Computed values

compound & case & functional & remark & result \\
\hline
reaction TaCp2* → Ta(Cp)* + (Cp)* on Si-terminated TaSi2(10-12) & - & harmonic transition-state theory on r2SCAN+rVV10//rev-vdW-DF2 & the same calculation in rev-vdW-DF2 missed its lab check on barriers; the surface itself rearranges; the barrier may be far too high, as the path may not begin at the reactant's lowest pose & lg(k$_{fwd}$/s⁻¹) at 200 °C 10.7; lg(k$_{fwd}$/s⁻¹) at 300 °C 11.1; lg(k$_{fwd}$/s⁻¹) at 400 °C 11.3; log10(k$_{rev}$/s⁻¹) at 300 °C, per site at unit coverages -0.3 \\
gaseous MoOS⁻ & quartet, anion of: oxosulfidomolybdenum & r2SCAN-D4//ωB97X-D3(BJ) & the doublet is spin-contaminated, so the true gap may differ much & electronic energy difference E(doublet) − E(quartet) 0.39 eV \\
gas-phase reaction Se(NEt2)2 + H2O → Se(NEt2)(OH) + HNEt2 & - & transition-state theory on ωB97M(2)//PBE0-D3(BJ) & not checked against measurements; the barrier from the reactants' complex may be much higher & log10 k$_{eff}$ (s⁻¹) per molecule at 100 Pa co-reactant pressure and 200 °C -11.8; log10 k$_{eff}$ (s⁻¹) per molecule at 100 Pa co-reactant pressure and 300 °C -9.4; log10 k$_{eff}$ (s⁻¹) per molecule at 100 Pa co-reactant pressure and 400 °C -7.6 \\
the gas-phase dissociation AlH(iBu)⁺ → Al(iBu) + H⁺ & - & ωB97M-V//ωB97X-D3(BJ) & not checked against measurements & reaction energy for dissociation at 0 K 9.39 eV \\